First-principles data

crystal	space group	functional	reflectivity (450 nm) [%]	reflectivity (550 nm) [%]	reflectivity (633 nm) [%]	reflectivity (650 nm) [%]
orthorhombic NiRu5Al6	Immm	r²SCAN	41	39	40	41
orthorhombic LaNiIr	Imma	r²SCAN	50	51	60	62
hexagonal Y2Cu3Ga6	P-62m	r²SCAN	53	52	53	54
HoFe2B2	I4/mmm	r²SCAN	47	50	49	49
orthorhombic CaLa6Zn5	Cmmm	r²SCAN	64	63	64	64
orthorhombic BaAg3In3	Pmmn	r²SCAN	61	60	63	65
monoclinic Y6Te5S	C2/m	r²SCAN+rVV10	18	30	43	45
hexagonal NiCuSi	P63/mmc	r²SCAN	50	53	48	47
trigonal Ti2Ni4Cu3	P-3m1	r²SCAN	54	59	56	57
monoclinic Ca2Rh2GaSn3	Cm	r²SCAN	42	45	46	46
orthorhombic Ca3Ni2Si3	Cmcm	r²SCAN	44	47	45	47
HfGa3	Pm-3m	r²SCAN	62	56	65	67
tetragonal La2Zn4In3Ga	P-4m2	r²SCAN	57	56	59	59
trigonal CuTa2S4	P3m1	r²SCAN+rVV10	33	34	33	32
D019 Mg0.75Cd0.25	-	r²SCAN	87	86	84	84
cubic GdFe4P12	Im-3	r²SCAN	45	47	45	45